Simulation summary

We ran DFT-r2SCAN on Ba2UCuS6 in #225 and found that its formation energy from the elements is -1.58 eV per atom.

When Sc3Zr2Co2 in #12 is calculated with BEEF-vdW (remark: doubtful: it includes the strain energy of another functional's geometry), the formation energy from the elements is -0.21 eV per atom.

When Zr2TaVGe2 in Immm is calculated with DFT-PBEsol, the formation energy from the elements is -0.73 eV per atom.

We ran DFT-r2SCAN on BaAgNiAl5 in #44 and found that its formation energy from the elements is -0.33 eV per atom.

We ran DFT-r2SCAN on NaZn2AlSe4 in #1 (remark: doubtful: it includes the strain energy of another functional's geometry) and found that its formation energy from the elements is -0.96 eV per atom.

We ran DFT-PBEsol on Ni10SeS7 in P1 and found that its formation energy from the elements is -0.33 eV per atom.

When SrAuBi in #187 is calculated with RPA@r2SCAN, the formation energy from the elements is -0.73 eV per atom.

We ran DFT-r2SCAN on Ca3PbSe4 in #123 and found that its formation energy from the elements is -1.90 eV per atom.

We ran rMS-RPBEl on Hf3TiFe2 in #38 (remark: doubtful: it includes the strain energy of another functional's geometry) and found that its formation energy from the elements is -0.14 eV per atom.

When Hf2ZrSiO8 in #111 is calculated with mBEEF, the formation energy from the elements is -3.56 eV per atom.

When MnAu3In in #11 is calculated with DFT-PBEsol, the formation energy from the elements is -0.09 eV per atom.

We ran vdW-DF3-opt1 on Ga2Sb2Se3Te3 in P2/m and found that its formation energy from the elements is -0.21 eV per atom.

We ran DFT-r2SCAN on IrRu6 in #166 and found that its formation energy from the elements is 0.08 eV per atom.

We ran LAK on BaHTeI in P63mc and found that its formation energy from the elements is -1.22 eV per atom.

We ran r2SCAN+rVV10 on Mg4Au3Pb in #166 (remark: doubtful: it includes the strain energy of another functional's geometry) and found that its formation energy from the elements is -0.43 eV per atom.

When Hf3TiC2S2 in #164 (P-3m1 ordered phase, 20% dissimilar pairs) is calculated with DFT-PBEsol, the formation energy from the elements is -1.42 eV per atom.

We ran DFT-PBEsol on InHf5N4 in #12 and found that its formation energy from the elements is -1.00 eV per atom.

We ran DFT-PBEsol on Cd3Pb4S3Se4 in #160 and found that its formation energy from the elements is -0.51 eV per atom.

We ran RPA@r2SCAN on ScNi2Zn in #123 and found that its formation energy from the elements is -0.37 eV per atom.

When Pb3BeS2Se2 in R3m is calculated with DFT-HSE06 (remark: doubtful: it includes the strain energy of another functional's geometry), the formation energy from the elements is -0.41 eV per atom.

We ran PET-MAD-S 1.6 (machine-learned potential) on Ti4GaSn in #187 and found that its formation energy from the elements is -0.41 eV per atom.

We ran DFT-r2SCAN on Na4ZnP2 in R-3m and found that its formation energy from the elements is -0.51 eV per atom.

We ran DFT-HSE06 on CaSn2Te3 in #71 (remark: doubtful: it includes the strain energy of another functional's geometry) and found that its formation energy from the elements is -0.77 eV per atom.

We ran DFT-r2SCAN on V3Ge in Cmcm and found that its formation energy from the elements is -0.33 eV per atom. Experimentally, V3Ge (cubic, Pm-3n) has a formation enthalpy of -141.2 kJ/mol (298 K).

We ran DFT-PBEsol on InBiSe2 in C2/m and found that its formation energy from the elements is -0.35 eV per atom.

When SrPdAl3 in #107 is calculated with DFT-PBEsol, the formation energy from the elements is -0.53 eV per atom.

We ran MS-PBEl on Sc2HfNiCu2Al3 in #38 (remark: doubtful: it includes the strain energy of another functional's geometry) and found that its formation energy from the elements is -0.53 eV per atom.

We ran TPSS on Ca2CdCuO4 in Cmmm (remark: doubtful: it includes the strain energy of another functional's geometry) and found that its formation energy from the elements is -1.77 eV per atom.

When TiMnPtAl in F-43m is calculated with PET-OMat-S (machine-learned potential), the formation energy from the elements is -0.72 eV per atom.

When CrAl2S4 in #2 is calculated with DFT-r2SCAN (remark: doubtful: it includes the strain energy of another functional's geometry), the formation energy from the elements is -1.12 eV per atom.

When Ga2Al2PSb3 in #1 (P1 ordered phase, 42% dissimilar pairs) is calculated with PET-OMAD-S+D3(BJ) (machine-learned potential), the formation energy from the elements is -0.11 eV per atom.

When PdNb2Se6 in #12 is calculated with DFT (LDA) (remark: doubtful: it includes the strain energy of another functional's geometry), the formation energy from the elements is -0.65 eV per atom.